{"formula": "indium gallium oxide (amorphous, 2 In per 1 Ga)", "case": "O atom (neighbours Ga at 1.93 Å (which has 5 O), In at 2.08 Å (5 O), Ga at 2.21 Å (4 O), In at 2.40 Å (6 O); 3.01 Å from the defect) at interstitial H (charge -1; as H on metal; nearest metals Ga at 1.6 Å, In at 2.1 Å, Ga at 3.0 Å, Ga at 3.1 Å and Ga at 3.4 Å)", "xc": "LAK ΔSCF on r²SCAN geometries", "remark": "not checked against measurements; a learned potential made the glass; usually not the lowest form at this charge; without the cell's charged background, about 0.2 eV higher per unit of positive charge", "core-level O 1s binding-energy shift (relative to its element's mean in the defect-free film) [eV]": -0.38}
{"formula": "bond cleavage in CH3CH(CH3)OH* yielding CH3C(CH3)OH* and H* on the (111) facet of Ir after preadsorption of 1.9 C5H4Et per nm²", "case": "simulation cell of 1.61 nm² in the surface plane", "xc": "harmonic transition-state theory on rev-vdW-DF2", "remark": "this method missed its lab check on clean surfaces' barriers; may be too fast, as any rise to the separated fragments isn't counted", "log10 of the forward rate constant in s⁻¹ (200 °C)": 5.7, "log10 of the forward rate constant in s⁻¹ (300 °C)": 6.9, "log10 of the forward rate constant in s⁻¹ (400 °C)": 7.8}
{"formula": "W2N", "sg": "I41/amd", "case": "suspended (100)-oriented film, 0.21 nm in thickness,, 1 monolayer, 300 K, transport along [010]", "xc": "r2SCAN meta-GGA", "remark": "not checked against measurements; magnetic here, unlike the bulk, perhaps spuriously", "ballistic conductance per width (Fermi level shifted by -0.2 eV) [G₀/nm]": 1.90, "ballistic conductance per width (Fermi level shifted by -0.1 eV) [G₀/nm]": 1.76, "ballistic conductance per width (Fermi level shifted by +0.1 eV) [G₀/nm]": 1.89, "ballistic conductance per width (Fermi level shifted by +0.2 eV) [G₀/nm]": 1.80}
{"formula": "isolated Mo adatom at the A-type step (square microfacet) of Pd(111)", "xc": "DFT (PBEsol)", "remark": "the adatom is metastable, as it's lower once it enters or rearranges the surface; functionals disagree on its spin", "energy at the step's foot relative to the terrace [eV]": -1.541}
{"formula": "4H-SiC", "sg": "P63mc", "case": "arsenic dopant on a silicon site next to a vanadium dopant on a silicon site, 4H polytype, charge 0, spin 1, on the hexagonal site of Si and the quasi-cubic site of Si, about Cs symmetry, nucleus: As with 4 C at 1.89 to 1.94 Å, part of the defect, 3.17 Å from the atom with the most spin", "xc": "HSE06 hybrid DFT", "remark": "the isotropic part lacks core polarization; in a test radical the isotropic part was over 25% off the all-electron value", "isotropic ⁷⁵As hyperfine coupling a [MHz]": 63.5, "axial ⁷⁵As hyperfine coupling b (A∥ = a + 2b) [MHz]": 2.31}
{"formula": "indium gallium oxide (amorphous, 1 In per 2 Ga)", "case": "O atom (neighbours Ga at 1.81 Å (which has 4 O), Ga at 1.83 Å (4 O), Ga at 2.04 Å (4 O); 2.42 Å from the defect) at an O vacancy holding two H (charge 0; as two H on metals; the missing O was bonded to 1 In and 2 Ga; nearest metals Ga at 2.0 Å, Ga at 2.2 Å, In at 2.3 Å, Ga at 2.8 Å and Ga at 3.5 Å)", "xc": "LAK on r²SCAN geometries", "remark": "such values missed their lab check; a learned potential made the glass", "quadrupole coupling C_Q of ¹⁷O [MHz]": 5.61, "field-gradient asymmetry η": 0.64}
{"formula": "α-quartz SiO2", "case": "iridium dopant on a silicon site (IrSi), charge -2, spin 1/2, about C1 symmetry, nucleus: O with 1 Si at 1.58 Å and 1 Ir at 2.03 Å, 2.03 Å from the atom with the most spin", "xc": "HSE06 hybrid DFT", "principal ¹⁷O hyperfine value (smallest in size) [MHz]": 2.00, "principal ¹⁷O hyperfine value (middle in size) [MHz]": 2.89, "principal ¹⁷O hyperfine value (largest in size) [MHz]": -8.76, "core-polarization part of the isotropic ¹⁷O hyperfine coupling [MHz]": 2.46}
{"formula": "rock-salt PbSe", "case": "arsenic dopant on a selenium site (AsSe)", "xc": "r²SCAN+rVV10", "Bader charge of the As atom (defect charge -1) [e]": -1.00}
{"formula": "bare Rh(111) substrate", "case": "ordered monolayer of the carboxylic acid C13H23F3O2 (R-COOH → RCOO* + ½ H2, R = 12,12,12-trifluorododecyl), 3.22 molecules/nm², 1 per cell", "xc": "optB88-vdW on rev-vdW-DF2 geometries", "remark": "not checked against measurements; noisy by about 0.05 eV", "work function of the uncoated surface [eV]": 5.47}
{"formula": "monoclinic HfO2", "case": "strontium-vacancy pair (SrHf–VO), 3-coordinate O site, mean O–Hf bond length 2.08 Å, spin-only moments 0 μB (charge +2) and 1 μB (charge +1), charge +1 in a higher-lying local minimum", "xc": "HISS", "remark": "one charge is never the lowest (negative U)", "mass-weighted displacement ΔQ between the charge states (+2/+1) [amu^½ Å]": 3.59, "largest displacement of an atom between the charge states (+2/+1) [Å]": 0.31}
{"formula": "a-InGaZnO (In:Ga:Zn = 3:1:1)", "case": "O atom (bonded to 3 In at 2.09 to 2.19 Å), sample 6, generated by quenching, no defect introduced", "xc": "LAK on r²SCAN geometries", "remark": "such values missed their lab check; a learned potential made the glass", "quadrupole coupling C_Q of ¹⁷O [MHz]": 3.84}
{"formula": "cubic InP", "sg": "F-43m", "case": "boron-hydrogen pair (B_In–H_i), charge +1, C3v symmetry, local vibrational mode: the 8th highest of 10, in a phonon gap", "xc": "r2SCAN meta-GGA", "remark": "its lab check passed, but had no case like this", "isotope shift of the harmonic wavenumber (¹⁰B in place of ¹¹B at the defect's B) [cm-1]": 1.5}
{"formula": "indium zinc oxide (amorphous, 2 In per 1 Zn)", "case": "Zn atom (with a share of the trapped electrons; neighbours O at 1.89, 1.90 and 2.01 Å; nearest metal In at 2.73 Å; 2.32 Å from the defect) at interstitial H (charge -1; as a hydroxyl; nearest metals Zn at 2.3 Å, Zn at 2.4 Å, Zn at 2.7 Å, In at 2.7 Å and In at 3.0 Å)", "xc": "HSE06 ΔSCF on r²SCAN geometries", "remark": "not checked against measurements; a learned potential made the glass; it may ionize in a larger cell; metals trap two of the electrons, and in HSE06 such forms are almost never as stable as charge +1; without the cell's charged background, about 0.2 eV higher per unit of positive charge", "core-level Zn 2p binding-energy shift (relative to its element's mean in the defect-free film) [eV]": -0.62}
{"formula": "a-InGaZnO (In:Ga:Zn = 2:3:1)", "case": "O atom (bonded to 1 In and 2 Ga at 1.82 to 2.26 Å) (the lower in coupling of 2 such), sample 3, generated by quenching, no defect introduced", "xc": "r²SCAN with semicore states", "remark": "such values missed their lab check; a learned potential made the glass", "quadrupole coupling C_Q of ¹⁷O [MHz]": 4.89}
{"formula": "β-Ga2O3", "sg": "C2/m", "case": "iridium dopant on a gallium site (IrGa), charge +1, spin 1/2, on the Ga site with 6 O at a mean 2.00 Å, about Cs symmetry, nucleus: Ga with 6 O at 1.91 to 2.14 Å, 3.13 Å from the atom with the most spin, mean of 2 alike", "xc": "r²SCAN on HSE06 geometries", "remark": "the isotropic part lacks core polarization; in a test radical the isotropic part was over 25% off the all-electron value", "isotropic ⁶⁹Ga hyperfine coupling a [MHz]": 25.2, "axial ⁶⁹Ga hyperfine coupling b (A∥ = a + 2b) [MHz]": 1.25}
{"formula": "2nd intermediate of water cleaving the Si–N bond of SiF3–NHBH2 (cluster model, SiBN) in aqueous solution", "case": "3 further explicit waters, in pure water, associative path; at this point: adduct", "xc": "B3LYP-D4/C-PCM", "Si-N distance (bond to the leaving group) [Å]": 2.086, "Si-O distance (new bond) [Å]": 1.632, "angle between the new bond and the bond to the leaving group [degrees]": 86}
{"formula": "ferroelectric orthorhombic (Pca2_1) HfO2(001) sandwiched between NiSi2(110) electrodes under short-circuit conditions", "case": "8 cation planes thick, fluorite-type NiSi2 strained to fit the film, abrupt single-domain model, polarization counted from cubic fluorite, polarized from bottom to top, with one O moved from the film's outermost layer into the electrode at the bottom interface, one per 79 Å², neutral cell", "xc": "r²SCAN+rVV10", "remark": "this method missed its lab check", "energy to move that O into the electrode [eV]": 2.71}
{"formula": "the aqueous cleavage of the Si-O bond of SiF-O at a bridgehead of the cage Si(OSiH2O)3SiH (a cluster model of SiO2) by HF", "case": "3 further explicit waters, etchant at 1 mol/L, associative path", "xc": "LC-ωPBE-D3(BJ)/SMD//B3LYP-D4", "remark": "this method missed its lab check; in ωB97M-V/SMD it lies below a neighboring minimum, so is no barrier from that side", "Gibbs energy of the second transition state relative to the separated reactants (H transfer, 25 °C) [kJ/mol]": 38.1}
{"formula": "TaP", "sg": "I41md", "case": "suspended (001)-oriented film, 0.57 nm in thickness,, 4 atomic layers thick, inequivalent surfaces, Ta-terminated top covered by an ordered fluorine overlayer at 9 atoms nm⁻²", "xc": "RPBE on rescaled r²SCAN geometries", "remark": "not checked against measurements", "adsorption energy per F atom (against ½ F2, negative if bound, without zero-point energy) [eV]": -4.65}
{"formula": "sapphire (Al2O3)", "case": "cobalt dopant on an aluminum site (CoAl), N↑ − N↓ equivalent to 1 μB at q = +1 and 0 μB at q = 0", "xc": "HISS", "remark": "this method missed its lab check", "transition level above valence band (+1/0) [eV]": 1.31, "transition level below conduction band (+1/0) [eV]": 8.13}
{"formula": "Cd adatom on free-standing 1L 1H-WSe2 with one top-face Se atom exchanged for O", "case": "adsorbed from above, 81-atom sheet supercell", "xc": "HSE06+rVV10 on r²SCAN+rVV10 geometries", "highest filled level relative to the vacuum (on the atom's side) [eV]": -5.47, "lowest empty level relative to the vacuum (on the atom's side) [eV]": -3.61}
{"formula": "cluster of 3 Ir atoms on the bare monoclinic ZrO2(-111) surface", "case": "minimum-energy surface-parallel geometry", "xc": "r²SCAN+rVV10", "shortest Ir-Ir distance within the cluster [Å]": 2.47, "shortest distance to a surface O atom [Å]": 2.04, "net Bader charge on the cluster [e]": -0.02, "net Hirshfeld spin moment on the cluster [μB]": 1.0, "adhesion energy against the free cluster frozen in this shape (positive if bound) [eV]": 5.90}
{"formula": "the aqueous half-reaction [TiOCl3(H2O)2]⁻ + H⁺ + e⁻ ⇌ [TiCl3(OH)(H2O)2]⁻", "xc": "LC-ωPBE-D3(BJ)/SMD//B3LYP-D4 with no outer waters", "remark": "the same calculation in ωB97M-V/SMD missed its lab check; the method's mean absolute error on like measurements is 0.44 V", "standard reduction potential vs SHE [V]": 0.17}
{"formula": "decomposition of surface-bound Si3H8 to surface-bound SiH3SiHSiH3 and H on Si-terminated IrSi(011) (b < a < c) bearing an Si precoverage of 7.6 per nm²", "case": "simulation cell of 1.57 nm² in the surface plane", "xc": "rev-vdW-DF2", "remark": "not checked against measurements", "reaction energy (each species adsorbed separately) [eV]": -1.12}